{"formula": "monoclinic Tl5LaTe4 (1 1 0)", "sg": "C2/m", "case": "thickness t = 8.9 Å", "xc": "GGA-PBEsol", "conduction band minimum below the vacuum level [eV]": 3.41}